DFT results

Q: What does DFT (PBEsol) give for Ga2 Ge1 Mg1 N4 (Pmm2, no. 25) (remark: doubtful)?
A: The static relative permittivity is 10.

Q: What does r2SCAN meta-GGA give for Li7 O6 Ta1 (R3, no. 146)?
A: The static relative permittivity is 12.